Q: What does optB88-vdW//rev-vdW-DF2 give for the reaction Rh(acac)(cod)* → Rh(acac)* + cod* on Rh(111) precovered with 4.5 C2H5 per nm² (1.57 nm² cell, acac: acetylacetonate, cod: 1,5-cyclooctadiene) (remark: the same calculation in rev-vdW-DF2 missed its lab check on clean surfaces' barriers)?
A: The activation barrier from the adsorbed reactant is 2.57 eV and the energy of the transition state relative to the gas-phase reactant is 1.49 eV.